DFT results

Task: estimate the PET-OMat-S (machine-learned potential) result for ordered Mg$_{0.25}$Zn$_{0.75}$Te [Amm2, #38].
Answer: V/N 32 Å^3/atom